Computed values

HSE06 on r2SCAN geometries predicts that a Ga atom (bonded to 4 O; 3.23 Å from the defect) at interstitial H (charge -1; as H on metal; nearest metals In at 1.8 Å, Zn at 2.0 Å, Ga at 2.9 Å, Ga at 3.0 Å and Ga at 3.2 Å) in amorphous InGaZnO4 (remark: such values missed their lab check; a learned potential made the glass; usually not the lowest form at this charge; includes a lasting rearrangement of the glass) has a ⁷¹Ga quadrupole coupling C_Q (eQV_zz/h) of 15.1 MHz.